Simulation summary

compound, system, theory, remark, energy of the heaped or upright form relative to the flat-lying form [eV]
a 4-atom Zn cluster on β-Si3N4(10-10) with 4.5 NH2 and 4.5 NH per nm², unreacted with the surface, HSE06+D3(BJ)//r2SCAN+rVV10, the same calculation in r2SCAN+rVV10 missed its lab check; may include a change of the surface itself, -0.37
3-atom Ru nucleus on low-cristobalite SiO2(101) covered with 4.9 NH2 per nm², unreacted with the surface, DFT (PBEsol), "the same calculation in r2SCAN+rVV10 missed its lab check; may include a change of the surface itself; rests on an intact structure that is metastable against reacting with the surface; the surface is metastable, as it has a lower form", 0.91
Mg_6 cluster on the clean GaAs(110) surface, unreacted with the surface, rev-vdW-DF2, the same calculation in r2SCAN+rVV10 missed its lab check; the flat form isn't level, 0.60
"magnesium cluster containing 4 atoms, supported on aluminum(111)", unreacted with the surface, r2SCAN+rVV10, this method missed its lab check, 0.85
Sn_3/F-TiN(111) (full F layer on the next N sites), unreacted with the surface, RPBE, the same calculation in r2SCAN+rVV10 missed its lab check; an idealized termination, 0.00
Sb_2 cluster on the clean InP(110) surface, unreacted with the surface, rev-vdW-DF2, the same calculation in r2SCAN+rVV10 missed its lab check, 1.04
Sn_6 cluster on 1L-MoTe2, unreacted with the surface, rev-vdW-DF2, the same calculation in r2SCAN+rVV10 missed its lab check; the flat form isn't level, -1.15
"a 4-atom Rh cluster on hydroxylated monoclinic HfO2(-111), with 2.3 terminal OH and 2.3 bridging OH per nm²", unreacted with the surface, DFT (PBEsol), the same calculation in r2SCAN+rVV10 missed its lab check; rests on an intact structure that is metastable against reacting with the surface; the flat form isn't level, -1.03